Simulation summary

[r²SCAN] SrIn2P2 (P63/mmc), neutral In vacancy: net moment change per monovacancy (ΔM_vac) = 0.00 Bohr magnetons